{"formula": "Zn7Al", "sg": "I4/mmm, #139", "case": "(1 0 0) facet, slab thickness = 5.8 Å", "xc": "r2SCAN+D3(BJ)", "WF [eV]": 4.37}
{"formula": "Co8LiZn3Ge4", "sg": "I4/mmm, #139", "xc": "HSEsol", "density of states N(E) averaged over approximately EF ± 0.4 eV [states/eV per atom]": 0.242}
{"formula": "LaNi4Zn8", "sg": "C2/m", "case": "Cu substituting for Zn (10-fold site), 1 in 16", "xc": "r2SCAN meta-GGA", "unit-cell parameter a [angstrom]": 9.929, "cell parameter along the b axis [angstrom]": 8.578, "c lattice constant [angstrom]": 4.991, "average nearest-neighbor distance at the 10-coordinate dopant site [angstrom]": 2.608, "per-atom volume change ΔV/V0 [%]": -0.660}
{"formula": "V2MoMn", "sg": "Fm-3m, #225", "xc": "r2SCAN meta-GGA", "density of states N(E) averaged over approximately EF ± 0.4 eV [states/eV per atom]": 0.618}
{"formula": "Ti9VSi6", "sg": "P312, #149", "case": "neutral interstitial vanadium, 32-atom supercell", "xc": "r2SCAN meta-GGA", "density of states N(E) averaged over approximately EF ± 0.4 eV [states/eV per atom]": 0.657}
{"formula": "Al2Ti2GeO9", "sg": "C2/m, #12", "case": "N replacing O (N_O) (site 1 of 7), 1 out of 18", "xc": "HSE06 hybrid DFT", "substitution energy E_sub [eV]": 4.76}
{"formula": "A15 V3Au", "sg": "Pm-3n", "xc": "r2SCAN+SOC", "density of states N(E) averaged over approximately EF ± 0.4 eV [states/eV per atom]": 1.348}
{"formula": "Mg3Ga", "sg": "P-6m2, #187", "xc": "r2SCAN meta-GGA", "unit-cell parameter a [angstrom]": 3.165, "c lattice constant [angstrom]": 9.630, "theoretical density [g/cc]": 2.836, "average nearest-neighbor distance [angstrom]": 2.963, "min. internuclear distance [angstrom]": 2.903}
{"formula": "CrB-type NiB", "case": "Li replacing Ni (Li_Ni), 1 out of 12", "xc": "MS-B86bl", "remark": "doubtful: it includes the strain energy of another functional's geometry", "substitution energy E_sub [eV]": 0.84}
{"formula": "GaAl4P2Sb3", "sg": "Cm", "xc": "DFT (PBEsol)", "conduction-band effective mass [m_e]": 0.33}
{"formula": "Ga4AlPSb4", "sg": "R3m", "case": "(11-20) surface, 8.5 Å film", "xc": "OFR2", "conduction band minimum below the vacuum level [eV]": 3.91}
{"formula": "Mn2PtNi9", "sg": "Cmmm, #65", "case": "neutral vacant Ni site (Va_Ni) (site 3 of 4), vs. pure elements, 24 atoms/cell", "xc": "HSE06 hybrid DFT", "remark": "doubtful: it includes the strain energy of another functional's geometry", "E_form [eV]": 1.61}